Task: estimate the r2SCAN, with the LDA for the positron result for Li17Zr9N17 (P3m1).
Answer: perfect-crystal positron annihilation lifetime 183 ps

Q: What does derived from the study of a defect (r2SCAN, against HSE06's band edges), and from the study of self-trapping (r2SCAN, with the carrier's self-interaction removed) give for SrTm2O4 (Cmcm)?
A: The energy change on substituting a proton for a hole is -1.53 eV.

Task: estimate the r²SCAN result for CsSi2BO6 (I41/acd).
Answer: net spin moment 0.00 Bohr magnetons per atom

Q: What does HSE give for Mg2Zn2Ti3O10 (C2/c)?
A: The net spin moment is 0.00 Bohr magnetons per atom.

Q: What does r2SCAN+rVV10 give for the (111) surface of (CO2)(TeF6)2 (C2/m)?
A: The surface formation energy is 0.12 J m-2.

Task: estimate the r²SCAN result for ordered Fe2Ge0.5Si0.5 (P4/nmm).
Answer: density 7.59 g/cm3, cohesive energy (E_coh) 4.54 eV per atom and density of states at the Fermi energy 0.75 per eV per atom

Q: What does PBEsol, for its lowest face give for Hf5PbSnB8 (P3m1)?
A: The E_surf is 0.42 J m-2 and the Φ is 4.61 eV.

Q: What does r²SCAN give for Nb3Mn2Si3 (Cmcm)?
A: The largest local moment is 2.48 μB, the magnetization is 0.00 T, the spin polarization ratio at the Fermi energy (absolute value) is 0.00 % and the energy gain of the FM state over the most stable alternative spin configuration is -14 meV per magnetic atom.

Q: What does r2SCANh give for K2PdS (Cmcm)?
A: The E_f is -0.93 eV per atom.

Q: What does r²SCAN give for LiYCuAl (F-43m)?
A: The bulk modulus B_0 is 75 GPa.

Q: What does r²SCAN give for La2ScGaO6 (P21/c)?
A: The E_f is -3.40 eV per atom.

Task: estimate the r2SCAN+U result for Ca6FeCr5O24 (I-4m2) (remark: the magnetic order is undecided).
Answer: net spin moment 0.06 Bohr magnetons per atom

Task: estimate the GGA-PBEsol result for BaRu2SiC (Cmcm).
Answer: bulk modulus B_0 140 GPa

Q: What does r²SCAN give for the (041) surface of Ba3NiZn2 (Cmcm) (no spin)?
A: The surface formation energy is 0.32 J m-2.

Task: estimate the r²SCAN result for CeAg2O3 (C2/m).
Answer: G-modulus 11 GPa and Young modulus 31 GPa

Task: estimate the r²SCAN result for Hf11Al3B16 (P-6m2).
Answer: V/N 11.9 Å³/atom